Calculated properties

r2SCAN+rVV10 predicts that a (010) slab of Cs$_2$MgTe$_2$ (No. 72) has an ionisation energy of 3.64 eV.